Computed values

Within r2SCAN+rVV10 shifted to the HSE06 gap, Rb3TlCl6 (P21/c) is found to have a photon energy hν at the 1 per micron onset of direct absorption of 3.80 eV, a calculated onset energy in excess of the band gap E_g of 0.23 eV, a photon energy hν at the 10 per micron onset of direct absorption of 4.08 eV, a linear absorption coefficient (direct transitions, 589 nm) of 0.00 per μm and a maximum theoretical PV efficiency for a 0.5-micrometer-thick absorber (direct absorption only) of 0.3 %.
Cs3BaGe2Cl9 (P-3m1) was studied in r2SCAN+rVV10 shifted to the HSE06 gap, where its photon energy hν at the 1 per micron onset of direct absorption equals 3.34 eV, its calculated onset energy in excess of the band gap E_g equals 0.02 eV, its photon energy hν at the 10 per micron onset of direct absorption equals 3.65 eV, its linear absorption coefficient (direct transitions, 589 nm) equals 0.00 per μm and its maximum theoretical PV efficiency for a 0.5-micrometer-thick absorber (direct absorption only) equals 2.0 %.
Within r2SCAN shifted to the HSE06 gap, AmAsO₄ (americium arsenate) (I4₁/a) is found to have a photon energy hν at the 1 per micron onset of direct absorption of 3.59 eV, a calculated onset energy in excess of the band gap E_g of 0.04 eV, a photon energy hν at the 10 per micron onset of direct absorption of 3.67 eV, a linear absorption coefficient (direct transitions, 589 nm) of 0.00 per μm and a maximum theoretical PV efficiency for a 0.5-micrometer-thick absorber (direct absorption only) of 0.7 %.
Br₆InK₂Na (P2₁/c) was studied in r2SCAN+rVV10 shifted to the HSE06 gap, where its photon energy hν at the 1 per micron onset of direct absorption equals 3.92 eV, its calculated onset energy in excess of the band gap E_g equals 0.10 eV, its photon energy hν at the 10 per micron onset of direct absorption equals 4.23 eV, its linear absorption coefficient (direct transitions, 589 nm) equals 0.00 per μm and its maximum theoretical PV efficiency for a 0.5-micrometer-thick absorber (direct absorption only) equals 0.1 %.
Within r2SCAN shifted to the HSE06 gap, CaO₁₂S₃Ti (R3c) is found to have a photon energy hν at the 1 per micron onset of direct absorption of 4.07 eV, a calculated onset energy in excess of the band gap E_g of 0.04 eV, a photon energy hν at the 10 per micron onset of direct absorption of 4.28 eV, a linear absorption coefficient (direct transitions, 589 nm) of 0.00 per μm and a maximum theoretical PV efficiency for a 0.5-micrometer-thick absorber (direct absorption only) of 0.0 %.
Within r2SCAN shifted to the HSE06 gap, A-type neodymium oxide (remark: 4f levels left out) is found to have a photon energy hν at the 1 per micron onset of direct absorption of 5.90 eV, a calculated onset energy in excess of the band gap E_g of 0.64 eV, a photon energy hν at the 10 per micron onset of direct absorption of 6.05 eV, a linear absorption coefficient (direct transitions, 589 nm) of 0.00 per μm and a maximum theoretical PV efficiency for a 0.5-micrometer-thick absorber (direct absorption only) of 0.0 %.
Within r2SCAN+U shifted to the HSE06 gap, Ba2Mn(BO3)2 (R-3m) is found to have a photon energy hν at the 1 per micron onset of direct absorption of 5.82 eV, a calculated onset energy in excess of the band gap E_g of 0.77 eV, a photon energy hν at the 10 per micron onset of direct absorption of 6.77 eV, a linear absorption coefficient (direct transitions, 589 nm) of 0.00 per μm and a maximum theoretical PV efficiency for a 0.5-micrometer-thick absorber (direct absorption only) of 0.0 %.
C₁₉H₁₆BrP (P2₁) was studied in r2SCAN+rVV10 shifted to the HSE06 gap, where its photon energy hν at the 1 per micron onset of direct absorption equals 3.43 eV, its calculated onset energy in excess of the band gap E_g equals 0.07 eV, its photon energy hν at the 10 per micron onset of direct absorption equals 3.53 eV, its linear absorption coefficient (direct transitions, 589 nm) equals 0.00 per μm and its maximum theoretical PV efficiency for a 0.5-micrometer-thick absorber (direct absorption only) equals 1.6 %.
Within r2SCAN shifted to the HSE06 gap, Tl₄V₂O₇ (thallium pyrovanadate) (P-3m1) is found to have a photon energy hν at the 1 per micron onset of direct absorption of 3.29 eV, a calculated onset energy in excess of the band gap E_g of 0.04 eV, a photon energy hν at the 10 per micron onset of direct absorption of 3.82 eV, a linear absorption coefficient (direct transitions, 589 nm) of 0.00 per μm and a maximum theoretical PV efficiency for a 0.5-micrometer-thick absorber (direct absorption only) of 2.3 %.
Within r2SCAN shifted to the HSE06 gap, F₄HNa₅ (R-3m) is found to have a photon energy hν at the 1 per micron onset of direct absorption of 6.56 eV, a calculated onset energy in excess of the band gap E_g of 1.72 eV, a photon energy hν at the 10 per micron onset of direct absorption of 6.56 eV, a linear absorption coefficient (direct transitions, 589 nm) of 0.00 per μm and a maximum theoretical PV efficiency for a 0.5-micrometer-thick absorber (direct absorption only) of 0.0 %.
NZP-type cesium zirconium phosphate was studied in r2SCAN shifted to the HSE06 gap, where its photon energy hν at the 1 per micron onset of direct absorption equals 6.50 eV, its calculated onset energy in excess of the band gap E_g equals 0.12 eV, its photon energy hν at the 10 per micron onset of direct absorption equals 6.59 eV, its linear absorption coefficient (direct transitions, 589 nm) equals 0.00 per μm and its maximum theoretical PV efficiency for a 0.5-micrometer-thick absorber (direct absorption only) equals 0.0 %.
HoI₆Na₂Tl (R3) was studied in r2SCAN+rVV10 shifted to the HSE06 gap (remark: 4f levels left out), where its photon energy hν at the 1 per micron onset of direct absorption equals 3.98 eV, its calculated onset energy in excess of the band gap E_g equals 0.15 eV, its photon energy hν at the 10 per micron onset of direct absorption equals 4.02 eV, its linear absorption coefficient (direct transitions, 589 nm) equals 0.00 per μm and its maximum theoretical PV efficiency for a 0.5-micrometer-thick absorber (direct absorption only) equals 0.0 %.
CeMgO₈Pa₂ (I-4m2) was studied in r2SCAN shifted to the HSE06 gap, where its photon energy hν at the 1 per micron onset of direct absorption equals 3.83 eV, its calculated onset energy in excess of the band gap E_g equals 0.16 eV, its photon energy hν at the 10 per micron onset of direct absorption equals 3.97 eV, its linear absorption coefficient (direct transitions, 589 nm) equals 0.00 per μm and its maximum theoretical PV efficiency for a 0.5-micrometer-thick absorber (direct absorption only) equals 0.2 %.
Within r2SCAN+rVV10 shifted to the HSE06 gap, C6H22N4O16P4Zn4 (P-1) is found to have a photon energy hν at the 1 per micron onset of direct absorption of 6.86 eV, a calculated onset energy in excess of the band gap E_g of 0.53 eV, a photon energy hν at the 10 per micron onset of direct absorption of 7.60 eV, a linear absorption coefficient (direct transitions, 589 nm) of 0.00 per μm and a maximum theoretical PV efficiency for a 0.5-micrometer-thick absorber (direct absorption only) of 0.0 %.
Within r2SCAN+rVV10 shifted to the HSE06 gap, C₆H₁₀Ba₂O₁₂S₂ (P2₁/m) is found to have a photon energy hν at the 1 per micron onset of direct absorption of 4.81 eV, a calculated onset energy in excess of the band gap E_g of 0.03 eV, a photon energy hν at the 10 per micron onset of direct absorption of 4.82 eV, a linear absorption coefficient (direct transitions, 589 nm) of 0.00 per μm and a maximum theoretical PV efficiency for a 0.5-micrometer-thick absorber (direct absorption only) of 0.0 %.
NH3BH3 (Cmc21) was studied in r2SCAN+rVV10 shifted to the HSE06 gap, where its photon energy hν at the 1 per micron onset of direct absorption equals 7.76 eV, its calculated onset energy in excess of the band gap E_g equals 0.34 eV, its photon energy hν at the 10 per micron onset of direct absorption equals 8.29 eV, its linear absorption coefficient (direct transitions, 589 nm) equals 0.00 per μm and its maximum theoretical PV efficiency for a 0.5-micrometer-thick absorber (direct absorption only) equals 0.0 %.
Within r2SCAN shifted to the HSE06 gap, Li₂Na₂SSe (P4mm) is found to have a photon energy hν at the 1 per micron onset of direct absorption of 3.75 eV, a calculated onset energy in excess of the band gap E_g of 0.04 eV, a photon energy hν at the 10 per micron onset of direct absorption of 4.66 eV, a linear absorption coefficient (direct transitions, 589 nm) of 0.00 per μm and a maximum theoretical PV efficiency for a 0.5-micrometer-thick absorber (direct absorption only) of 0.4 %.
Within r2SCAN shifted to the HSE06 gap, H₉K₂Mg₃Rb (R-3m) is found to have a photon energy hν at the 1 per micron onset of direct absorption of 4.96 eV, a calculated onset energy in excess of the band gap E_g of 1.09 eV, a photon energy hν at the 10 per micron onset of direct absorption of 5.69 eV, a linear absorption coefficient (direct transitions, 589 nm) of 0.00 per μm and a maximum theoretical PV efficiency for a 0.5-micrometer-thick absorber (direct absorption only) of 0.0 %.
LiAc(CO3)2 (C2/c) was studied in r2SCAN shifted to the HSE06 gap, where its photon energy hν at the 1 per micron onset of direct absorption equals 7.32 eV, its calculated onset energy in excess of the band gap E_g equals 0.13 eV, its photon energy hν at the 10 per micron onset of direct absorption equals 8.37 eV, its linear absorption coefficient (direct transitions, 589 nm) equals 0.00 per μm and its maximum theoretical PV efficiency for a 0.5-micrometer-thick absorber (direct absorption only) equals 0.0 %.
CdF₆Pt (P-31c) was studied in r2SCAN shifted to the HSE06 gap, where its photon energy hν at the 1 per micron onset of direct absorption equals 4.66 eV, its calculated onset energy in excess of the band gap E_g equals 0.24 eV, its photon energy hν at the 10 per micron onset of direct absorption equals 4.91 eV, its linear absorption coefficient (direct transitions, 589 nm) equals 0.00 per μm and its maximum theoretical PV efficiency for a 0.5-micrometer-thick absorber (direct absorption only) equals 0.0 %.
Within r2SCAN shifted to the HSE06 gap, SrZnO₂ (strontium zinc oxide) (Pna2₁) is found to have a photon energy hν at the 1 per micron onset of direct absorption of 3.69 eV, a calculated onset energy in excess of the band gap E_g of 0.06 eV, a photon energy hν at the 10 per micron onset of direct absorption of 4.52 eV, a linear absorption coefficient (direct transitions, 589 nm) of 0.00 per μm and a maximum theoretical PV efficiency for a 0.5-micrometer-thick absorber (direct absorption only) of 0.6 %.
Cl₈Sn₂Zr (C2/m) was studied in r2SCAN+rVV10 shifted to the HSE06 gap, where its photon energy hν at the 1 per micron onset of direct absorption equals 3.42 eV, its calculated onset energy in excess of the band gap E_g equals 0.16 eV, its photon energy hν at the 10 per micron onset of direct absorption equals 3.45 eV, its linear absorption coefficient (direct transitions, 589 nm) equals 0.00 per μm and its maximum theoretical PV efficiency for a 0.5-micrometer-thick absorber (direct absorption only) equals 1.5 %.
CoU₂F₁₀·8H₂O (P2₁/c) was studied in r2SCAN+U+rVV10 shifted to the HSE06 gap, where its photon energy hν at the 1 per micron onset of direct absorption equals 3.53 eV, its calculated onset energy in excess of the band gap E_g equals 0.01 eV, its photon energy hν at the 10 per micron onset of direct absorption equals 7.65 eV, its linear absorption coefficient (direct transitions, 589 nm) equals 0.00 per μm and its maximum theoretical PV efficiency for a 0.5-micrometer-thick absorber (direct absorption only) equals 0.7 %.
Within r2SCAN+rVV10 shifted to the HSE06 gap, (C4H6O4)(CH4N2S)2 (P-1) is found to have a photon energy hν at the 1 per micron onset of direct absorption of 3.76 eV, a calculated onset energy in excess of the band gap E_g of 0.09 eV, a photon energy hν at the 10 per micron onset of direct absorption of 3.87 eV, a linear absorption coefficient (direct transitions, 589 nm) of 0.00 per μm and a maximum theoretical PV efficiency for a 0.5-micrometer-thick absorber (direct absorption only) of 0.4 %.